formula  space group  functional  result
Rh  Fm-3m  SCAN+rVV10  density of states within about 0.4 eV of the Fermi level 1.267 states/eV per atom
Na2PdH6  Fm-3m  PBEsol  static permittivity 8